DFT results

transition-state theory on optB88-vdW//r2SCAN+rVV10 predicts that RuO4 adsorbed on a full inhibitor layer of pyrrole (bound by pyrrole → C4H4N* + ½ H2; 3.9 per nm²) on bare (100) face of TiN (1.78 nm² cell) (remark: not checked against measurements; the inhibitors move aside, over an unknown barrier; with estimated vibrations) has an Arrhenius activation energy Ea,des for desorption of the intact molecule, T = 250 °C of 4.86 eV, a log10 of the first-order rate constant for molecular desorption in s⁻¹ at 150 °C of -40.1, a log10 of the first-order rate constant for molecular desorption in s⁻¹ at 250 °C of -29.0 and a log10 of the first-order rate constant for molecular desorption in s⁻¹ at 350 °C of -21.5.

transition-state theory on HSE06-D3(BJ)//r2SCAN+rVV10 predicts that MoCl5 adsorbed on chlorinated m-HfO2(-111) (2.3 terminal Cl/nm², 6.9 bridging Cl/nm²) (1.31 nm² cell) (remark: not checked against measurements; includes the strain of a crowded layer) has an Arrhenius activation energy Ea,des for desorption of the intact molecule, T = 250 °C of 0.71 eV, a log10 of the first-order rate constant for molecular desorption in s⁻¹ at 150 °C of 8.7, a log10 of the first-order rate constant for molecular desorption in s⁻¹ at 250 °C of 10.4, a log10 of the first-order rate constant for molecular desorption in s⁻¹ at 350 °C of 11.4 and a log10 of the first-order rate constant for molecular desorption in s⁻¹ at 450 °C of 12.2.

transition-state theory on optB88-vdW//r2SCAN+rVV10 predicts that bis(ethylcyclopentadienyl)ruthenium adsorbed on a full inhibitor layer of butanethiol (bound by BuSH + OH* → C4H9S* + H2O; 3.0 per nm²) on hydroxylated m-ZrO2(-111) surface (4.5 bridging OH/nm²) (1.33 nm² cell) (remark: not checked against measurements; with estimated vibrations) has an Arrhenius activation energy Ea,des for desorption of the intact molecule, T = 250 °C of 0.99 eV, a log10 of the first-order rate constant for molecular desorption in s⁻¹ at 150 °C of 6.4, a log10 of the first-order rate constant for molecular desorption in s⁻¹ at 250 °C of 8.7 and a log10 of the first-order rate constant for molecular desorption in s⁻¹ at 350 °C of 10.2.

transition-state theory on optB88-vdW//r2SCAN+rVV10 gives acetylacetone (enol) adsorbed on clean (110) surface of molybdenum (1.12 nm² cell) (remark: not checked against measurements) an Arrhenius activation energy Ea,des for desorption of the intact molecule, T = 250 °C of 2.46 eV, a log10 of the first-order rate constant for molecular desorption in s⁻¹ at 150 °C of -9.0, a log10 of the first-order rate constant for molecular desorption in s⁻¹ at 250 °C of -3.3, a log10 of the first-order rate constant for molecular desorption in s⁻¹ at 350 °C of 0.4 and a log10 of the first-order rate constant for molecular desorption in s⁻¹ at 450 °C of 3.1.

transition-state theory on rev-vdW-DF2//r2SCAN+rVV10 predicts that SiH3Cl adsorbed on bare (100)-oriented Ge surface reconstructed into a p(2×2) pattern of tilted dimers (1.28 nm² cell) (remark: this method missed its lab check on desorption) has an Arrhenius activation energy Ea,des for desorption of the intact molecule, T = 250 °C of 0.28 eV, a log10 of the first-order rate constant for molecular desorption in s⁻¹ at 150 °C of 11.7, a log10 of the first-order rate constant for molecular desorption in s⁻¹ at 250 °C of 12.4, a log10 of the first-order rate constant for molecular desorption in s⁻¹ at 350 °C of 12.8 and a log10 of the first-order rate constant for molecular desorption in s⁻¹ at 450 °C of 13.1.

transition-state theory on r2SCAN+rVV10 gives tricarbonyl(trimethylenemethane)ruthenium adsorbed on clean (111) surface of platinum (1.07 nm² cell) (remark: its electronic state is in doubt; the adsorbed molecule has a nearly broken bond) an Arrhenius activation energy Ea,des for desorption of the intact molecule, T = 250 °C of 3.91 eV, a log₁₀ of the Arrhenius prefactor for desorption of the intact molecule, in s⁻¹, at 250 °C of 19.2, a log10 of the first-order rate constant for molecular desorption in s⁻¹ at 150 °C of -27.4, a log10 of the first-order rate constant for molecular desorption in s⁻¹ at 250 °C of -18.4, a log10 of the first-order rate constant for molecular desorption in s⁻¹ at 350 °C of -12.4 and a log10 of the first-order rate constant for molecular desorption in s⁻¹ at 450 °C of -8.1.

transition-state theory on r2SCAN+rVV10 predicts that tris(tert-butoxy)(hydroxy)silane adsorbed on bare W(110) (1.13 nm² cell) (remark: crowded by its periodic images; the adsorbed molecule has a nearly broken bond) has an Arrhenius activation energy Ea,des for desorption of the intact molecule, T = 250 °C of 2.09 eV, a log₁₀ of the Arrhenius prefactor for desorption of the intact molecule, in s⁻¹, at 250 °C of 20.9, a log10 of the first-order rate constant for molecular desorption in s⁻¹ at 150 °C of -3.9, a log10 of the first-order rate constant for molecular desorption in s⁻¹ at 250 °C of 0.8, a log10 of the first-order rate constant for molecular desorption in s⁻¹ at 350 °C of 4.0 and a log10 of the first-order rate constant for molecular desorption in s⁻¹ at 450 °C of 6.3.

transition-state theory on r2SCAN+rVV10 predicts that MoCl5 adsorbed on a full inhibitor layer of acetic acid (bound by AcOH → C2H3O2* + ½ H2; 6.7 per nm²) on bare Cu(111) (1.48 nm² cell) (remark: not checked against measurements; the adsorbed precursor is ionized, so this holds only at about one per cell; with estimated vibrations) has an Arrhenius activation energy Ea,des for desorption of the intact molecule, T = 400 °C of 1.15 eV, a log₁₀ of the Arrhenius prefactor for desorption of the intact molecule, in s⁻¹, at 400 °C of 16.8, a log10 of the first-order rate constant for molecular desorption in s⁻¹ at 250 °C of 5.7, a log10 of the first-order rate constant for molecular desorption in s⁻¹ at 400 °C of 8.2 and a log10 of the first-order rate constant for molecular desorption in s⁻¹ at 550 °C of 9.8.